{"compound": "rutile-structured TiO2 with Ti-site Sn substitution (1 in 8 f.u.)", "system": "stress-free, space group C2/m, the ideal rutile cell's axes a ≤ b", "method": "r2SCAN+rVV10", "remark": "not checked against measurements", "unit cell parameter a [Å]": 4.610, "cell length b [Å]": 4.610, "lattice constant c [Å]": 2.983, "volume per formula unit [Å^3]": 31.69, "largest departure of a unit-cell angle from 90° [°]": 0.1}
{"compound": "layered hexagonal (held flat) AlN", "system": "stress-free", "method": "LDA", "a lattice parameter [Å]": 3.276, "c [Å]": 4.103}
{"compound": "anatase TiO2 co-doped with 1 In substituting for Ti and 1 interstitial Li per 8 formula units", "system": "lowest-energy configuration found, zero stress, space group Cm, ideal anatase axes with a ≤ b", "method": "LDA", "remark": "not checked against measurements", "unit cell parameter a [Å]": 3.780, "cell length b [Å]": 3.817, "lattice constant c [Å]": 9.621, "volume per formula unit [Å^3]": 34.70, "largest departure of a unit-cell angle from 90° [°]": 0.1}
{"compound": "ZrO2 (polar orthorhombic Pca2₁) doped with Ga on 6.25% of the cation sublattice and charge-balanced by vacancies on 1.56% of O sites", "system": "(111) thin film under +2% biaxial strain, one quasirandom Zr30Ga2O63 supercell", "method": "PBEsol", "remark": "not checked against measurements", "a lattice parameter [Å]": 5.294, "b-axis length [Å]": 5.073, "c [Å]": 5.088}